First-principles data

Formula & System & Functional & Remark & Result \\
\hline
adsorbate-free W (110) facet & Cl atom (bonded to 3 W of the surface) of the adsorbed product of the step TiCl4 → TiCl3* + Cl*, at a coverage of 0.88/nm² & RPBE ΔSCF on r2SCAN+rVV10 geometries & not checked against measurements; the product may have lower forms & core-level Cl 2p3/2 binding-energy shift (relative to Cl bonded to Ti in gaseous TiCl4, after adding the adsorbate-free surface's work function) -1.61 eV \\
adsorbate-free Co (0001) facet & Cl atom (in Cl2Mo; bonded to Mo, and to Co of the surface; one of 2 alike) of the adsorbed product of the step MoCl3* → MoCl2* + Cl* (earlier: MoCl5 dissociates at its bond to Cl, then the fragment gives Cl to the face), at a coverage of 1.19/nm² & RPBE ΔSCF on r2SCAN+rVV10 geometries & not checked against measurements; the product may have lower forms & core-level Cl 2p3/2 binding-energy shift (relative to Cl bonded to H in gaseous HCl, after adding the adsorbate-free surface's work function) -3.96 eV \\
bare Rh(111) & Cl atom (bonded to 3 Rh of the surface; one of 2 alike) of the adsorbed product of the step TiCl3* → TiCl2* + Cl* (earlier: TiCl4 dissociates at its bond to Cl), coverage 1.01 per nm² & RPBE ΔSCF on r2SCAN+rVV10 geometries & not checked against measurements; the product may have lower forms & core-level Cl 2p3/2 binding-energy shift (relative to Cl bonded to Ti in gaseous TiCl4, after adding the adsorbate-free surface's work function) -2.30 eV \\
clean 4H-SiC(11$\bar{2}$0) surface & Cl atom (bonded to Hf, and to Si of the surface; one of 2 alike) of intact adsorbed HfCl4, at a coverage of 0.93/nm² & HSE06 ΔSCF on r2SCAN+rVV10 geometries & not checked against measurements & core-level Cl 2p3/2 binding-energy shift (relative to Cl bonded to Hf in gaseous HfCl4) -0.86 eV \\
adsorbate-free Cu (111) facet & Cl atom (bonded to In, and to Cu of the surface; one of 3 alike) of intact adsorbed InCl3, at a coverage of 1.14/nm² & PBEsol ΔSCF on r2SCAN+rVV10 geometries & not checked against measurements; at best metastable, as a reacted form is lower & core-level Cl 2p3/2 binding-energy shift (relative to Cl bonded to In in gaseous InCl3, after adding the adsorbate-free surface's work function) -3.19 eV \\
clean CoSi$_2$(111) surface with Si–Co–Si trilayer termination & Cl atom (bonded to W, and to Si of the surface; one of 2 alike) of intact adsorbed WOCl4, at a coverage of 0.91/nm² & r2SCAN ΔSCF on r2SCAN+rVV10 geometries & not checked against measurements; partly dissociated, with a bond stretched by over 18%; at best metastable, as a reacted form is lower & core-level Cl 2p3/2 binding-energy shift (relative to Cl bonded to W in gaseous WOCl4, after adding the adsorbate-free surface's work function) -2.03 eV; initial-state part of the Cl 2p3/2 shift (relative to Cl bonded to W in gaseous WOCl4, after adding the adsorbate-free surface's work function) 0.43 eV; final-state (screening) part of the Cl 2p3/2 shift (relative to Cl bonded to W in gaseous WOCl4, after adding the adsorbate-free surface's work function) -2.46 eV \\
bare (10$\bar{1}$0) facet of hexagonal wurtzite ZnO & Cl atom (in Cl3Si; bonded to Si; Cl-Si 2.07 Å; one of 2 alike) of the adsorbed product of the step Si2Cl6 → SiCl3* + SiCl3* (SiCl3 = trichlorosilyl), at a coverage of 0.75/nm² & PBEsol ΔSCF on r2SCAN+rVV10 geometries & not checked against measurements; the product may have lower forms & core-level Cl 2p3/2 binding-energy shift (relative to Cl bonded to Si in gaseous Si2Cl6) -1.91 eV \\
pristine NiAl(110) & Cl atom (bonded to W, and to Al of the surface; Cl-W 2.72 Å, Cl-surface Al 2.27 Å) of intact adsorbed WOCl4, at a coverage of 1.08/nm² & PBEsol ΔSCF on r2SCAN+rVV10 geometries & not checked against measurements; partly dissociated, with a bond stretched by over 18% & core-level Cl 2p3/2 binding-energy shift (relative to Cl bonded to W in gaseous WOCl4, after adding the adsorbate-free surface's work function) -2.77 eV \\
pristine AlN(10$\bar{1}$0) & Cl atom (in Cl3Si; bonded to Si; Cl-Si 2.02 Å; one of 2 alike) of the adsorbed product of the step Si2Cl6 → SiCl3* + SiCl3* (SiCl3 = trichlorosilyl), at a coverage of 1.08/nm² & PBEsol ΔSCF on r2SCAN+rVV10 geometries & not checked against measurements; the product may have lower forms & core-level Cl 2p3/2 binding-energy shift (relative to Cl bonded to Si in gaseous Si2Cl6) -1.32 eV \\
β-Si$_3$N$_4$ (10$\bar{1}$0) surface without adsorbates & Cl atom (bonded to Si of the surface) of reacted BCl3 (split into BCl2 (on N) and Cl (on Si)), at a coverage of 0.76/nm² & r2SCAN ΔSCF on r2SCAN+rVV10 geometries & not checked against measurements; other products may be lower & core-level Cl 2p3/2 binding-energy shift (relative to Cl bonded to B in gaseous BCl3) -1.59 eV; initial-state part of the Cl 2p3/2 shift (relative to Cl bonded to B in gaseous BCl3) -0.29 eV; final-state (screening) part of the Cl 2p3/2 shift (relative to Cl bonded to B in gaseous BCl3) -1.30 eV \\
pristine GaAs(110) & Cl atom (bonded to As of the surface) of reacted ClF3 (split into Cl (on As), F (on As) and 2 × F (on Ga)), at a coverage of 0.74/nm² & r2SCAN ΔSCF on r2SCAN+rVV10 geometries & not checked against measurements; other products may be lower & core-level Cl 2p3/2 binding-energy shift (relative to Cl bonded to 3 F in gaseous ClF3) -9.22 eV; initial-state part of the Cl 2p3/2 shift (relative to Cl bonded to 3 F in gaseous ClF3) -6.47 eV; final-state (screening) part of the Cl 2p3/2 shift (relative to Cl bonded to 3 F in gaseous ClF3) -2.75 eV \\
amorphous HfO$_2$ bearing 6.7 OH groups per square nanometer & Cl atom (in CH3Cl2Si; bonded to Si; one of 2 alike) of reacted SiMeCl3 (split into CH3Cl2Si (on O) and Cl (on Hf)), at a coverage of 0.84/nm² & HSE06 ΔSCF on r2SCAN+rVV10 geometries & not checked against measurements; one small patch, and a learned potential made the glass; other products may be lower & core-level Cl 2p3/2 binding-energy shift (relative to Cl bonded to Si in gaseous SiMeCl3) -1.39 eV \\
distorted cubic TaN(100) without adsorbates & Cl atom (bonded to Mo, and to Ta of the surface; Cl-Mo 2.44 Å, Cl-surface Ta 2.41 Å; one of 2 alike) of intact adsorbed MoCl5, at a coverage of 0.65/nm² & PBEsol ΔSCF on r2SCAN+rVV10 geometries & not checked against measurements; the thin slab distorts; the surface is metastable, as it has a lower form; may be in another magnetic state; the slab is probably too thin, so it may be 0.4 eV off & core-level Cl 2p3/2 binding-energy shift (relative to Cl bonded to H in gaseous HCl, after adding the adsorbate-free surface's work function) -4.61 eV \\
ZrO$_2$($\bar{1}$11) (monoclinic, clean surface) & Cl atom (bonded to 2 Zr of the surface) of reacted SiH3Cl (split into SiH3 (on O) and Cl (on Zr)), at a coverage of 0.75/nm² & r2SCAN ΔSCF on r2SCAN+rVV10 geometries & not checked against measurements; other products may be lower & core-level Cl 2p3/2 binding-energy shift (relative to Cl bonded to Si in gaseous SiH3Cl) -3.03 eV; initial-state part of the Cl 2p3/2 shift (relative to Cl bonded to Si in gaseous SiH3Cl) -1.02 eV; final-state (screening) part of the Cl 2p3/2 shift (relative to Cl bonded to Si in gaseous SiH3Cl) -2.01 eV \\
adsorbate-free Mo (110) facet & Cl atom (bonded to W) of intact adsorbed WOCl4, at a coverage of 0.89/nm² & RPBE ΔSCF on r2SCAN+rVV10 geometries & not checked against measurements; partly dissociated, with a bond stretched by over 18%; at best metastable, as a reacted form is lower; a charge-transfer final state, so the main line may lie higher & core-level Cl 2p3/2 binding-energy shift (relative to Cl bonded to W in gaseous WOCl4, after adding the adsorbate-free surface's work function) -3.62 eV \\
zinc-blende ZnS(110), with one H2S for each top Zn, a third of them split into SH and H & Cl atom (bonded to Zn of the surface; accepting 2 H bonds from S) of reacted HCl (split into Cl (on Zn) and H (on S)), coverage 0.82 per nm² & r2SCAN ΔSCF on r2SCAN+rVV10 geometries & not checked against measurements; the surface is metastable, as it has a lower form; other products may be lower & core-level Cl 2p3/2 binding-energy shift (relative to Cl bonded to H in gaseous HCl) -4.54 eV; initial-state part of the Cl 2p3/2 shift (relative to Cl bonded to H in gaseous HCl) -1.49 eV; final-state (screening) part of the Cl 2p3/2 shift (relative to Cl bonded to H in gaseous HCl) -3.05 eV \\